Simulation summary

formula, system, method, remark, result
wurtzite GaN with Zr on 18.8% of the cation sites and compensating vacancies on 6.25% of the cation sites, "stress-free, one quasi-random Ga36Zr9N48 cell, lowest unconstrained path found for polarization reversal in 48 formula units", HSE06 on r²SCAN+rVV10 geometries, not checked against measurements, switching barrier 69.6 meV per formula unit
wurtzite-structure AlN with 12.5% cation-site occupancy by zirconium and 4.17% charge-compensating metal-site vacancies, "cell relaxed to zero stress, single Al40Zr6N48 SQS, lowest-energy polarization inversion path found with no imposed uniformity, 48 f.u.", GGA-PBEsol, not checked against measurements, switching barrier 65.8 meV per formula unit
polar Pca2₁ Hf0.5Zr0.5O2 with cation-site La and anion-site F fractions of 12.5% and 6.25% respectively, "stress-free, one Hf14Zr14La4O60F4 SQS, homogeneous ferroelectric reversal, oxygen shifting across the cation planes via the Pbcm phase", HSE06 on r²SCAN+rVV10 geometries, not checked against measurements, switching barrier 175.3 meV per formula unit
wz-Al0.67Sc0.33N with a cation-site La concentration of 4.17%, "unstressed, one Al30Sc16La2N48 SQS, uniform polarity inversion across the flat-layer hexagonal state", GGA-PBEsol, not checked against measurements, "switching barrier 93.8 meV per formula unit; energy of the reversed state relative to the start, with the dopants left in place 6.5 meV per formula unit; spontaneous polarization (half the charge switched along c) 105.4 μC/cm²"
polar Pca2₁ ZrO2 with cation-site fractions of 12.5% Sc and 12.5% Nb, "cell relaxed to zero stress, single Zr24Sc4Nb4O64 SQS, lowest-energy polarization inversion path found with no imposed uniformity, 32 f.u.", r²SCAN+rVV10, not checked against measurements, switching barrier 34.8 meV per formula unit
polar orthorhombic (Pca21) Hf0.5Zr0.5O2 with Sc on 6.25% of the cation sites and compensating vacancies on 1.56% of the O sites, "(111) film at +2% biaxial strain, one quasi-random Hf15Zr15Sc2O63 cell, lowest unconstrained path found for polarization reversal in 32 formula units", r²SCAN+rVV10, not checked against measurements; the path passes a structure below both polar states, switching barrier 24.3 meV per formula unit
polar Pca2₁ HfO2 with cation-site Ta and anion-site N fractions of 12.5% and 6.25% respectively, "no applied stress, one quasirandom Hf28Ta4O60N4 supercell, single-domain homogeneous reversal by way of the T phase (P4_2/nmc)", r²SCAN, not checked against measurements; the tetragonal structure is distorted, "switching barrier 74.4 meV per formula unit; energy of the reversed state relative to the start, with the dopants left in place -0.5 meV per formula unit; spontaneous polarization (half the charge switched along c) 52.6 μC/cm²"
"polar orthorhombic (Pca21) Hf0.5Zr0.5O2 with Y on 6.25% of the cation sites, compensating vacancies on 1.56% of the O sites and uncompensated vacancies on 1.56% of the O sites", "stress-free, one quasi-random Hf15Zr15Y2O62 cell, lowest unconstrained path found for polarization reversal in 32 formula units", DFT-LDA, not checked against measurements; its saddle is one of uniform reversal; a path that begins at a vacancy wasn't tried, switching barrier 28.0 meV per formula unit